formula & symmetry & system & functional & remark & result \\
\hline
Cl-loss channel forming TaCl3(OAc)⁻ in DEA to gaseous TaCl4(OAc) & - & - & ωB97M-V//ωB97X-D3(BJ) & not checked against measurements; a ground state's spin is unsure & thermochemical threshold energy at 0 K 2.19 eV \\
gas-phase dissociative electron attachment e⁻ + RhCp(NH3) → Rh(NH3) + Cp⁻ & - & - & PBE0-D3(BJ)//ωB97X-D3(BJ) & not checked against measurements & thermochemical threshold energy at 0 K 1.63 eV \\
N_O defect in a-Ga-Zn-O (Ga/Zn = 2/1) & - & O site originally coordinated by two Ga (1.84, 1.88 Å) and one Zn (1.96 Å), Fermi level at the CBM, referenced to ½N2 and ½O2 & DD-PBE0 & a learned potential made the glass; not checked against measurements, and a related check on crystals missed; one site in one model & formation energy (charge +1) 6.97 eV; formation energy (charge -1) 2.58 eV \\
H-capped 4H-SiC(000-1) & - & neutral As atom on Si's site, lateral cell size 0.98 nm² & r²SCAN+rVV10 & a state is metallic, and so sensitive to the k-mesh; a structure isn't fully relaxed & change in the cell's outward dipole (with As in the second atomic layer, from the slab with As in the sixth atomic layer) 0.42 e Å \\
a-Al2O3 with OH coverage of 7.2 nm⁻² & - & C atom (bonded to 2 H and 2 C; C-C 1.48 to 1.52 Å) of intact adsorbed butanal, adsorption density 0.90 nm⁻² & PBEsol ΔSCF on r²SCAN+rVV10 geometries & one small patch, and a learned potential made the glass; the surface is metastable, as it has a lower form; less sure, as electrons probably drifted into a level that the hole pulls down & core-level C 1s binding energy (from the vacuum level of the adsorbate-free surface, calibrated to one measured line) 291.25 eV \\
gas-phase dissociative electron attachment e⁻ + ZnH(SiMe3) → Zn(SiMe3) + H⁻ & - & - & B2GP-PLYP-D3(BJ)//ωB97X-D3(BJ) & not checked against measurements & thermochemical threshold energy at 0 K 2.57 eV \\
bare Mo(110) & - & F atom (bonded to Hf) of intact adsorbed HfF4, coverage 0.89 per nm² & r²SCAN on r²SCAN+rVV10 geometries & - & Bader charge of F (ground state) -0.70 e; Bader charge of F (with the core hole, counting its charge) 0.02 e; adsorbate's gain of Bader electrons with the core hole (which overstates the charge transfer) 0.74 \\
Si(100)-(2×1), with one F on each dimer atom & - & recoil ejection of SiF from the surface, kick 25° from the outward normal at a random open azimuth to the group SiF as a whole, which has 3 Si-Si bonds to the surface and whose Si lies 1.51 Å below the highest atom, 1.18 nm² cell at 0 K, one trajectory after a recoil of 8.762 eV & r²SCAN molecular dynamics & - & greatest force pulling the SiF back 4.23 eV/Å; rise of the SiF at the greatest force 1.00 Å; angle of its flight from the normal (as the SiF comes clear) 53 degrees; kinetic energy of its lateral motion (as the SiF comes clear) 0.66 eV; kinetic energy of its rotation and vibration (as the SiF comes clear) 0.28 eV; kinetic energy of the slab (as the SiF comes clear) 1.02 eV \\
gas-phase dissociative electron attachment e⁻ + SiH3(OMe) → SiH2(OMe)⁻ + H & - & - & PBE0-D3(BJ)//ωB97X-D3(BJ) & not checked against measurements & thermochemical threshold energy at 0 K 2.50 eV \\
In-Ga-Zn oxide (amorphous, 2:1:1 metal atomic ratio) & - & Zn atom (bonded to 4 O at 1.88 to 2.02 Å), pristine, quenched model 3 & LAK on r²SCAN geometries & such values missed their lab check; a learned potential made the glass & quadrupole coupling C_Q of ⁶⁷Zn 21.7 MHz \\
indium cluster containing 6 atoms on alpha-cristobalite SiO2(101), single silanol density 4.9 per nm² & - & lowest-energy isomer identified, without surface reaction & rev-vdW-DF2 & the same calculation in r2SCAN+rVV10 missed its lab check; a larger cell may hold a lower, longer shape & energy to split into adsorbed clusters of 4 and 2 atoms 2.15 eV \\
bare W(110) surface & - & reaction [C2H3O2]* + MoF6 → F* + [C2H3O2]MoF5* at a full inhibitor layer of acetic acid (bound by AcOH → C2H3O2* + ½ H2; 7.4 per nm²), less one molecule per cell,, slab cell with a surface area of 1.48 nm² & rev-vdW-DF2//r²SCAN+rVV10 & not checked against measurements; from a constrained structure, not a true saddle; its electronic state is in doubt; the adsorbed precursor is ionized, so this holds only at about one per cell & activation barrier (from the adsorbed state) 3.16 eV \\
(111) surface of rhodium with one adatom & - & added Rh atom (originally bonded to 3 Rh) carrying 2 Cl and 1 CO, A = 1.55 nm² per surface cell & r²SCAN+rVV10 & a state may be metastable; its electronic state is in doubt; r2SCAN+rVV10's magnetism here may be an artefact & Bader charge of the Rh atom 0.43 e; total Bader charge of the ligands -1.17 e; outward displacement of the Rh atom 0.30 Å; length of the Rh atom's shortest bond to the surface 2.50 Å; number of the Rh atom's remaining bonds to the surface 3 \\
In-Ga-Zn oxide (amorphous, 1:3:6 metal atomic ratio) & - & O atom (bonded to 1 Ga and 3 Zn; 3.91 Å from the defect) at interstitial H (charge -1; as a hydroxyl; nearest metals Ga at 2.3 Å, Zn at 2.4 Å, Zn at 2.7 Å, Zn at 2.8 Å and In at 3.0 Å) & r²SCAN & not checked against measurements; a learned potential made the glass; metals trap two of the electrons, and in HSE06 such forms are almost never as stable as charge +1; without the cell's charged background, about 0.2 eV higher per unit of positive charge; with the core hole its sign may differ & initial-state O 1s binding-energy shift (relative to its element's mean in the defect-free film) 0.12 eV; initial-state O 1s binding-energy shift (relative to the same atom without the defect) 0.31 eV \\
the gas-phase dissociative ionization e⁻ + ZrHF → ZrH + F⁺ + 2 e⁻ & - & - & r²SCAN-D4//ωB97X-D3(BJ) & not checked against measurements; a ground state's spin is unsure & thermochemical threshold energy at 0 K 24.21 eV \\
In-Ga-Zn oxide (amorphous, 1:1:2 metal atomic ratio) & - & Zn atom (bonded to 4 O; 2.40 Å from the defect) at interstitial H (charge -1; as a hydroxyl; nearest metals Zn at 2.3 Å, Zn at 2.4 Å, In at 2.5 Å, Zn at 2.8 Å and Zn at 3.1 Å) & r²SCAN & such values missed their lab check; a learned potential made the glass; metals trap two of the electrons, and in HSE06 such forms are almost never as stable as charge +1 & quadrupole coupling C_Q of ⁶⁷Zn -16.4 MHz; field-gradient asymmetry η 0.69 \\
gaseous Ga(acnac)3 & - & acnac: 4-methylamino-3-penten-2-onato & PBE0-D3(BJ) & - & dipole moment 2.10 D; HOMO energy -5.58 eV; computed HOMO-LUMO gap 4.87 eV; zero-point energy 1213.2 kJ/mol; standard entropy at 298 K 775 J/(mol K); harmonic wavenumber of the strongest infrared band 1657 cm-1 \\
4H-carborundum & - & Au_Si, 4H, Si(h) site, q = -1, 2 unpaired e⁻, no phonon–carrier scattering, defect density 1e20 cm⁻³, RTA at 300 K & HSE06 (partly with r²SCAN force constants) + T-matrix and Boltzmann transport & the same calculation in r2SCAN missed its lab check on dopants that give free carriers; the defect's scattering is probably a little low; leaves out scattering by the defect's spin or reorientation; from a small supercell, whose images affect the defect strongly; the force constants are rough & phonon frequency (below which 50% of the heat is carried) 5.8 THz; phonon mean free path (below which 50% of the heat is carried) 74 nm \\
gas-phase reaction Al(iPr-amd)(C2H5)2 → AlH(iPr-amd)(C2H5) + C2H4 & - & iPr-amd: N,N'-diisopropylacetamidinate & transition-state theory on r²SCAN-D4//PBE0-D3(BJ) with Lindemann falloff & the same calculation in ωB97M-V missed its lab check on main-group rates & log10 of the rate constant in s⁻¹ (300 °C, in 100 Pa of N2) -5.5 \\
monoclinic (P21/c) HfO2 with Sc on 6.25% of the cation sites and compensating vacancies on 1.56% of the O sites & - & clamped to the polar phase's (111) plane at +3% biaxial strain, in its own lowest orientation, one quasi-random Hf30Sc2O63 cell & r²SCAN+rVV10 & not checked against measurements & shortest edge of the pseudocubic cell 4.962 Å; middle edge of the pseudocubic cell 5.128 Å; longest edge of the pseudocubic cell 5.312 Å \\
monoclinic HfO2 & P21/c & Fe on Hf's site, net spin 6 μB at charge +2 and 5 μB at charge +1 & DD-r²SCAN + one-dimensional multiphonon theory with HSE06 coupling & the same atoms are lower as another defect; the spin is unsure; the host also self-traps holes; from an extrapolated curve; such values missed their lab check badly, and real capture can be far faster & direct multiphonon capture cross-section at 300 K (hole capture at charge +1) 6.7e-18 cm² \\
gas-phase reaction SiI3OC(CH3)(CHC(CH3)(O)) → SiI2OC(CH3)(CHC(CH3)(O)) + I & - & - & a collision-limit estimate on PBE0-D3(BJ) with Lindemann falloff & not checked against measurements & log10 of an upper bound on the rate constant in s⁻¹ (300 °C, in 100 Pa of N2) 4.0 \\
the aqueous reaction HF + S(GeH3)(GeH2OH) → GeH2F(OH) + SH(GeH3) & - & undissociated molecules at 1 mol/L in pure water, no explicit solvent & ωB97M-V/C-PCM//B3LYP-D4 & checked against only a few measurements & Gibbs energy of reaction at 25 °C -21.9 kJ/mol \\
F⁻ production by DEA to gas-phase RhOF with RhO as the neutral fragment & - & - & r²SCAN-D4//ωB97X-D3(BJ) & not checked against measurements & thermochemical threshold energy at 0 K 0.87 eV \\
the gas-phase dissociation CrOF2 → CrOF + F & - & - & ωB97M-V//ωB97X-D3(BJ) & not checked against measurements & bond dissociation energy at 0 K 4.87 eV \\
gaseous HfCl(NH2)2 & - & name: diamidochlorohafnium & PBE0-D3(BJ)//ωB97X-D3(BJ) & not checked against measurements & vertical ionization energy 6.64 eV; adiabatic ionization energy 6.43 eV; vertical electron affinity 0.36 eV; adiabatic electron affinity 0.47 eV; anion vertical detachment energy 0.60 eV \\
O at 6.9 atoms per nm² sandwiched by CsCl-type NiAl(110) on either side & - & written bottom/top, parallel close-packed rows & r²SCAN & an idealized interface & net Bader charge per area of the O -12.5 e/nm² \\
Si substituting for Al at the coincidence interface of NiAl(110) with bcc Ta(110) & - & A = 0.70 nm² per solute, coincidence lattice of 2:3 surface meshes, azimuthal rotation 0°, Ta strained by 0.1% and 0.1% & r²SCAN & this method missed its lab check; an idealized interface, with no sites tried inside the Ta; the conductor would break within itself first & Rice-Wang change in the work of separation per solute atom (negative if embrittling) (solute on the Ta fracture surface) 1.76 eV; change in the work of separation per area (solute on the Ta fracture surface) 0.41 J/m² \\
non-crystalline In-Ga oxide of metal composition In:Ga = 2:1 & - & O atom (bonded to 3 In; 3.30 Å from the defect) at an O vacancy holding one H (charge +1; as H on metal; the missing O was bonded to 2 In and 1 Ga; nearest metals In at 2.0 Å, In at 2.1 Å, Ga at 2.8 Å, In at 3.1 Å and Ga at 3.2 Å) & LAK on r²SCAN geometries & such values missed their lab check; a learned potential made the glass; includes a lasting rearrangement of the glass & quadrupole coupling C_Q of ¹⁷O 5.96 MHz \\
substitutional Co on the Se site in freestanding 2H-WSe2 monolayer & - & - & r²SCAN+rVV10 & such values missed their lab check & transition level above valence band (+1/0) 0.24 eV; transition level below conduction band (+1/0) 1.47 eV; transition level relative to the vacuum level (+1/0) -5.11 eV; transition level above valence band (0/-1) 1.52 eV; transition level below conduction band (0/-1) 0.18 eV; transition level relative to the vacuum level (0/-1) -3.82 eV \\
gaseous SnHCl3 & - & name: trichlorohydridotin & binary-encounter-Bethe (BEB) theory on Hartree-Fock orbitals with an ωB97M-V threshold & not checked against measurements & electron energy at the peak of the ionization cross section 68 eV \\
the second transition state in the aqueous oxidation of the Si-Si bond of Si(AsH2)(SiH3)(OH)-SiH3 (a cluster model of silicon with arsenic) by peracetic acid & - & 3 further explicit waters, etchant at 1 mol/L, multistep oxidation; at this point: Si-O forms, Si-Si breaks and O-O breaks & ωB97M-V/SMD//B3LYP-D4 & - & Si-Si Wiberg bond order (bond to the leaving group) 0.79; intrinsic atomic orbital charge on the central Si 0.85 e; intrinsic atomic orbital charge on the leaving Si 0.34 e \\